1. Al3As2Sb (No. 71): MVS DOS near E_F (about ±0.2 eV) 0.220 states/eV per atom
2. TiTaNiCu2 (No. 129), under biaxial strain of -2.4% in the (110) plane: r²SCAN DOS near E_F (about ±0.2 eV) 0.517 states/eV per atom, energy difference ΔE with respect to the unstrained lattice 18.52 meV per atom, average of the two in-plane principal stresses (tension taken as positive) -8.712 GPa
3. fluorite americium dioxide, under biaxial strain of +2.25% in the (001) plane: r²SCAN (remark: doubtful) DOS near E_F (about ±0.2 eV) 0.733 states/eV per atom, average band velocity magnitude at E_F 2.364 10⁵ m/s, spin polarization near E_F 100 %
4. Ba6MgPbO2 (No. 225), under biaxial strain of -1% in the (001) plane: AM05 DOS near E_F (about ±0.2 eV) 0.972 states/eV per atom